DFT results

| Crystal | Space group | Functional | CBM effective mass [mₑ] |
|---|---|---|---|
| Be4NaP3 | R-3m | r2SCAN+rVV10 | 0.35 |
| B3As2N | Cmc21 | GLLB-SC | 0.35 |